| Formula | Symmetry | Case | Method | Result |
|---|---|---|---|---|
| Ca3STe2 | I4/mmm | - | WC | calculated direct band gap 1.713 eV |
| Bi2AsN | P4/mmm | on the lattice of Y2AsN | PBEsol+SOC | calculated band gap 0.00 eV |